DFT results

- InLiSeS in I2₁2₁2₁, no. 24: r2SCAN volume 24.5 Å³/atom
- CO2 in P42/mnm: r2SCAN+rVV10 elastic constant (C11) 12.4 GPa, elastic constant (C12) 8.9 GPa, elastic constant (C13) 9.6 GPa, elastic constant (C33) 17.9 GPa, elastic constant (C44) 9.8 GPa, elastic constant (C66) 10.5 GPa
- ordered CdTe₀.₅Se₀.₅ in R3m, no. 160: r2SCAN+rVV10 electron effective mass 0.10 m_e
- WTl₂NaF₆ in C2/m, no. 12: HSE06 calculated least direct gap 1.90 eV